- gaseous La(OAc)3, name: tris(acetato)lanthanum: ωB97X-D3(BJ) Hirshfeld charge of the lanthanum atom 0.96 e, Hirshfeld charge on each acetato ligand -0.32 e